Calculated properties

According to DFT-HSE06, an interstitial N2 molecule in amorphous In-Ga oxide (In:Ga = 1:5) (remark: a learned potential made the glass; not checked against measurements; a lower hop is often missed; one hop doesn't show how mobile it is) has a standard deviation over sites beside voids of the lowest single-hop barrier (charge 0, N2 moves to another place) of 0.78 eV.

According to HSE06 (relaxed in HSE06), an interstitial N2 molecule in amorphous InGaZnO4 of low density (5.24 g/cm³) (remark: a learned potential made the glass; not checked against measurements; a lower hop is often missed; one hop doesn't show how mobile it is; the sites that gave a value needn't be typical) has a standard deviation over sites beside voids of the lowest single-hop barrier (charge 0, N2 moves to another place) of 1.39 eV.

According to HSE06 (relaxed in HSE06), amorphous In-Zn-O (In:Zn = 1:5) containing one interstitial N₂ molecule (remark: a learned potential made the glass; not checked against measurements; a lower hop is often missed; one hop doesn't show how mobile it is) has a standard deviation over sites beside voids of the lowest single-hop barrier (charge 0, N2 moves to another place) of 0.49 eV.

According to HSE06 (relaxed in HSE06), interstitial molecular H₂ in amorphous In-Ga-Zn-O with In:Ga:Zn of 4:1:1 (remark: a learned potential made the glass; not checked against measurements) has a standard deviation over sites beside voids of the lowest single-hop barrier (charge 0, H2 moves to another place) of 0.68 eV.